Computed values

With r²SCAN+rVV10, we obtain for a surface Cu atom (bonded to 11 Cu, and to Zn of the adsorbate; 1.1 Å below the adsorbate-free surface's top heavy atom) beside the adsorbed product of the step ZnEt2 → ZnEt* + Et* on Cu(110) (clean surface) (surface coverage 0.93 nm⁻²) (remark: the product may have lower forms) a minimum bond distance r_min(Cu–Cu) of 2.48 angstrom, a Cu-Cu bond length (max) of 2.55 angstrom and a substrate–adsorbate bond distance d(Cu–Zn) of 2.45 angstrom.